Compound; Space group; System; Theory; Remark; Result
Ge1 Ni4 Pd2 Pt2 Si3; Pm; -; MACE-MPA-0 (machine-learned potential); -; "G_H 36.55 GPa; VRH-averaged elastic modulus E 102.4 GPa; maximum phonon frequency at Γ (simulation cell) 412.1 1/cm; alloy formation enthalpy from the P21/m parent compounds PdPtNi2Ge2 and PdPtNi2Si2 3.168 meV atom⁻¹; Hill-averaged Poisson ratio 0.401; polycrystalline longitudinal elastic wave velocity v_l 4.585 km/s"
CrIr2; -; (001) film, about 8 Å thick ({0001} on the underlying hexagonal axes), with Au for the outermost Ir; GGA-PBEsol; doubtful; "average distance from each atom to its closest neighbor 2.579 angstrom; height difference Δz between the highest and lowest atoms 7.051 angstrom; distance from a substituted site to the nearest host atom in the film 2.631 angstrom"
Ge1 Ru2 Ti1; -; thin film exposing the (110) face, thickness: approx. 8 Å; optB86b-vdW; -; electronic density of states near the Fermi level (within about 0.2 eV) 0.555 states/eV per atom
N2 Nb1 Ta1; P3m1; substitutional Ti impurity at the Nb site (site 4 of 4), dopant: Ti, 8.33%; HISS; -; electronic density of states near the Fermi level (within about 0.4 eV) 0.148 states/eV per atom
Pt3 Sc2 Sn1; P-3m1; (10-10)-oriented surface, 8.0 Å thick; r²SCAN; -; workfunction 4.0 eV
2H-BaNiO3; P63/mmc; -; HSE; -; heat of formation -1.8 eV/atom
Fe2CoGe; F-43m; Rh substituting for Co, 1 in 8; GGA-PBEsol; -; "electronic density of states near the Fermi level (within about 0.4 eV) 0.632 states/eV per atom; spin polarization near the Fermi level -5.56 %; total spin magnetic moment of the cell 40.23 μB; largest single-site spin moment (m_max) 2.686 μB"
F2 Fr2 H2 Ni1; Fmmm; -; HSE; -; electron effective mass m* 0.98 m_e
Co8 Ni1; I4/mmm; neutral interstitial H, Ni-rich environment, 27 atoms per supercell; HSE; doubtful: it includes the strain energy of another functional's geometry; formation enthalpy 0.4 eV
In1 Rh1 Zn1 Zr1; F-43m; neutral Zn-on-In antisite defect, supercell size: 32 atoms, reference: pure elements; r²SCAN; -; formation enthalpy 0.4 eV
Al1 Pd2 Pt1; Fmmm; substitutional Pb impurity at the Al site, 1 out of 8; GGA-PBEsol; -; electronic density of states near the Fermi level (within about 0.4 eV) 0.579 states/eV per atom
kutnahorite (CaMnC2O6); -; substitutional La impurity at the Ca site, 1 out of 4; r²SCAN; -; substitution energy E_sub 1.7 eV